Computed values

Formula & Space group & System & Theory & Result \\
\hline
CsKTl$_{2}$O$_{2}$ & #2 & - & MACE-MPA-0 (machine-learned potential) & cell volume per atom 27.2 Å³ per atom \\
rock-salt HfN & Fm-3m & (001) surface, 11.3 Å film & PBE+rVV10L & electronic density of states near the Fermi level (within about 0.2 eV) 0.330 states/eV per atom \\